{"formula": "the reaction CH3CCHCCH2* → CH2CCHCCH2* + H* on Al/Ni-terminated NiAl(110)", "xc": "optB88-vdW//rev-vdW-DF2", "remark": "the same calculation in rev-vdW-DF2 missed its lab check", "activation energy from the adsorbed reactant [eV]": 0.79}
{"formula": "neutral Li atom interacting with a neutral Tc atom in vacuum", "case": "lowest-energy state found, with respect to the isolated atoms", "xc": "scalar-relativistic LDA", "remark": "not checked against measurements", "V(r = 0.8 Å) [eV]": 60.95, "V(r = 0.9 Å) [eV]": 37.06, "V(r = 1 Å) [eV]": 22.26, "V(r = 1.1 Å) [eV]": 13.21, "V(r = 1.2 Å) [eV]": 7.783, "V(r = 1.3 Å) [eV]": 4.602}
{"formula": "LiCa2Ge3", "sg": "Pnnm, orthorhombic", "case": "r2SCAN-optimized geometry with lattice parameters c < a < b", "xc": "HSE06", "average carrier speed at the Fermi level [×10⁵ m/s]": 7.03}
{"formula": "zinc blende AlN co-doped with 33.3% Zn and 16.7% Ta on the cation sites", "case": "fully relaxed, single Al24Zn16Ta8N48 SQS", "xc": "r2SCAN+rVV10", "N effective coordination number": 3.8, "mean bond length around N [angstrom]": 1.935}